DFT results

Formula; Case; Theory; Remark; Relative energy of substitutional B, referenced to the most stable B state there [eV]; ΔE(B_i) relative to the most stable B state there [eV]
B diffusion along the Σ9 (114)[1-10] STGB in bcc Mo; -; RPBE; the same calculation in r2SCAN missed its lab check; 1.34; 0.00
B diffusion along the coincidence interface of Rh(111) with two sheets of graphene; near-coincidence match of 13:16 surface cells, in-plane rotation 13.9°, misfit accommodated by straining graphene -1.6% and -1.6%; rev-vdW-DF2; "the same calculation in r2SCAN missed its lab check; an idealized interface"; 0.94; 0.00